Simulation summary

We ran r2SCAN on Cr2Te3O9 (P63/m) and found that its density is 3.90 g/cc, its decomposition energy ΔEd (compound minus competing phases) is 1 meV atom⁻¹ and its atomization energy per atom is 4.36 eV/atom.

In the lab, Ni3Si (Pm-3m) shows a density of 7.905 g/cm³ (Cu3Au type). We ran r2SCAN on Ni3Si (Pm-3m) and found that its density is 8.15 g/cc, its decomposition energy ΔEd (compound minus competing phases) is -19 meV atom⁻¹, its atomization energy per atom is 5.09 eV/atom and its electronic density of states at the Fermi level N(EF) is 0.51 per eV per atom.

When SrCe2O4 (Cmcm) is calculated with r2SCAN, the density is 6.15 g/cc, the decomposition energy ΔEd (compound minus competing phases) is 44 meV atom⁻¹ and the atomization energy per atom is 6.43 eV/atom.

When Ti5N4 (P-3m1) is calculated with r2SCAN, the density is 5.23 g/cc, the decomposition energy ΔEd (compound minus competing phases) is 34 meV atom⁻¹, the atomization energy per atom is 6.52 eV/atom and the electronic density of states at the Fermi level N(EF) is 0.42 per eV per atom.

When sulvanite-type TaCu3Se4 is calculated with r2SCAN, the density is 6.28 g/cc, the decomposition energy ΔEd (compound minus competing phases) is -91 meV atom⁻¹ and the atomization energy per atom is 4.31 eV/atom.

We ran r2SCAN on RuO3 (R-3c) and found that its density is 5.65 g/cc, its decomposition energy ΔEd (compound minus competing phases) is 134 meV atom⁻¹, its atomization energy per atom is 4.48 eV/atom and its electronic density of states at the Fermi level N(EF) is 0.44 per eV per atom.

When BiSnTc3Mo5W10 (Amm2) (no spin) is calculated with r2SCAN+rVV10, the density is 14.69 g/cc, the atomization energy per atom is 6.96 eV/atom and the electronic density of states at the Fermi level N(EF) is 0.43 per eV per atom.

When Th2FrAs3 (P63/mmc) is calculated with r2SCAN+rVV10, the density is 7.62 g/cc and the decomposition energy ΔEd (compound minus competing phases) is 15 meV atom⁻¹.

We ran r2SCAN on Ga5FeSc (P4/mmm) and found that its density is 6.58 g/cc, its decomposition energy ΔEd (compound minus competing phases) is -12 meV atom⁻¹, its atomization energy per atom is 3.63 eV/atom and its electronic density of states at the Fermi level N(EF) is 0.26 per eV per atom.

We ran r2SCAN on ordered CsRbBa0.5Sr0.5ThO4 (P2) and found that its density is 6.22 g/cc, its decomposition energy ΔEd (compound minus competing phases) is -13 meV atom⁻¹ and its atomization energy per atom is 5.36 eV/atom.

When Re2AuPdN4 (P-3m1) is calculated with r2SCAN, the density is 13.30 g/cc, the decomposition energy ΔEd (compound minus competing phases) is -1 meV atom⁻¹, the atomization energy per atom is 5.33 eV/atom and the electronic density of states at the Fermi level N(EF) is 0.12 per eV per atom.

In experiments on TeO2 (P41212), the cohesive energy is 3.57 eV per atom (heats of formation). In experiments on TeO2 (paratellurite, P41212), the density is 5.99 g/cm³ (298 K). When TeO2 (Pnma) is calculated with r2SCAN, the density is 6.00 g/cc, the decomposition energy ΔEd (compound minus competing phases) is 36 meV atom⁻¹ and the atomization energy per atom is 3.67 eV/atom.